Calculated properties

a mean-field microkinetic model on RPBE//rev-vdW-DF2 (worse than guessing on published processes) gives two-step Ir-on-Ir(100) thermal ALD (pulse order [CpIr(CO)2] → N2H4) (doses: 10 Pa for 2 s then 100 Pa for 10 s, with 5 s purges) (remark: this model missed its lab check; the precursor already loosens a ligand as it lands; the model has no sink for the precursor's carbon, so any that stays limits growth; no growth of Ir, with solid C favoured; that may be false, as this functional puts deposition too far uphill) a net Ir loading per cycle at T = 100 °C of 0.00 atoms/nm², a net Ir loading per cycle at T = 200 °C of 0.00 atoms/nm² and a net Ir loading per cycle at T = 300 °C of 0.035 atoms/nm².